Computed values

Within HSE06 on r2SCAN geometries, an O atom (bonded to 1 In and 2 Ga at 1.83 to 2.26 Å) in amorphous InGaZnO_x (In/Ga/Zn molar ratio 2/2/1) (non-defective cell, melt-quench realization 2) (remark: such values missed their lab check; a learned potential made the glass) is found to have an oxygen-17 quadrupolar coupling C_Q of 6.09 MHz.
An O atom (bonded to 1 In and 2 Ga; 2.94 Å from the defect) at an O vacancy holding one H (charge +1; as H on metal; the missing O was bonded to 2 Ga and 1 Zn; nearest metals Ga at 1.7 Å, Ga at 1.8 Å, Zn at 3.4 Å, Ga at 3.9 Å and In at 3.9 Å) in amorphous InGaZnO₄ with a low mass density of 5.24 g cm⁻³ was studied in r²SCAN (remark: such values missed their lab check; a learned potential made the glass), where its oxygen-17 quadrupolar coupling C_Q equals 4.85 MHz and its EFG tensor asymmetry equals 0.61.
An O atom (bonded to 3 In and 1 Zn; 3.48 Å from the defect) at interstitial H (charge +1; as a hydroxyl; nearest metals Zn at 2.4 Å, Zn at 2.5 Å, In at 2.6 Å, Zn at 2.7 Å and Zn at 3.0 Å) in amorphous In-Ga-Zn oxide (In:Ga:Zn = 1:3:2) was studied in LAK on r2SCAN geometries (remark: such values missed their lab check; a learned potential made the glass; the sign means little, as η is near 1), where its oxygen-17 quadrupolar coupling C_Q equals 2.08 MHz.
Within r²SCAN, an O atom (bonded to 2 In and 1 Ga; to 2 In and 2 Ga without the defect; 3.52 Å from the defect) at an O vacancy holding one H (charge -1; as H on metal; the missing O was bonded to 4 In; nearest metals In at 2.0 Å, In at 2.1 Å, In at 2.2 Å, In at 2.8 Å and Ga at 3.3 Å) in indium gallium oxide (amorphous, 1 In per 2 Ga) (remark: such values missed their lab check; a learned potential made the glass; metals trap two of the electrons, and in HSE06 such forms are almost never as stable as charge +1) is found to have an oxygen-17 quadrupolar coupling C_Q of 5.01 MHz and an EFG tensor asymmetry of 0.46.
An O atom (bonded to 1 In and 2 Zn; 3.24 Å from the defect) at an O vacancy holding one H (charge -1; as H on metal; the missing O was bonded to 3 In; nearest metals In at 2.1 Å, In at 2.1 Å, In at 2.3 Å, In at 3.5 Å and Zn at 3.5 Å) in amorphous In-Zn oxide (In:Zn = 1:5) was studied in r²SCAN (remark: such values missed their lab check; a learned potential made the glass; it may ionize in a larger cell; metals trap two of the electrons, and in HSE06 such forms are almost never as stable as charge +1), where its oxygen-17 quadrupolar coupling C_Q equals 3.86 MHz and its EFG tensor asymmetry equals 0.37.
Within r²SCAN, an O atom (bonded to 2 In and 2 Zn at 2.04 to 2.17 Å) in amorphous InGaZnO_x (In/Ga/Zn molar ratio 5/1/3) (non-defective cell, melt-quench realization 2) (remark: such values missed their lab check; a learned potential made the glass) is found to have an oxygen-17 quadrupolar coupling C_Q of 2.52 MHz and an EFG tensor asymmetry of 0.53.
Within HSE06 on r2SCAN geometries, an O atom (bonded to 1 In and 2 Zn; 1.71 Å from the defect) at interstitial H (charge -1; as a hydroxyl; nearest metals In at 2.6 Å, Zn at 2.7 Å, In at 2.7 Å, In at 2.7 Å and Zn at 2.8 Å) in indium zinc oxide (amorphous, 2 In per 1 Zn) (remark: such values missed their lab check; a learned potential made the glass; it may ionize in a larger cell; metals trap two of the electrons, and in HSE06 such forms are almost never as stable as charge +1) is found to have an oxygen-17 quadrupolar coupling C_Q of 3.86 MHz.
An O atom (bonded to 2 In and 2 Zn; 3.50 Å from the defect) at interstitial H (charge +1; as a hydroxyl; nearest metals Zn at 2.2 Å, Zn at 2.6 Å, In at 2.6 Å, In at 2.7 Å and In at 2.8 Å) in amorphous In-Ga-Zn oxide (In:Ga:Zn = 4:2:3) was studied in r²SCAN (remark: such values missed their lab check; a learned potential made the glass), where its oxygen-17 quadrupolar coupling C_Q equals 1.50 MHz and its EFG tensor asymmetry equals 0.75.